r²SCAN+D3(BJ) gives the (100) surface of RuNbO4 (P-421m) (7.2 Å film) a density of states within about 0.2 eV of the Fermi level of 0.475 states/eV per atom.
HISS gives SrNiAl2 (Cmcm) a density of states within about 0.2 eV of the Fermi level of 0.347 states/eV per atom.
PBEsol gives the (001) surface of FeB4 (Pnnm) (d_slab = 7.5 Å) a density of states within about 0.2 eV of the Fermi level of 0.278 states/eV per atom, a spin polarisation near the Fermi level of -0.50 % and a largest spin moment on one atom of 0.796 μB.
r²SCAN+rVV10 predicts that the (0001) surface of VCo3 (R-3m) (d_slab = 8.0 Å) (remark: doubtful) has a density of states within about 0.2 eV of the Fermi level of 0.632 states/eV per atom, a spin polarisation near the Fermi level of -77.88 % and a largest spin moment on one atom of 1.784 μB.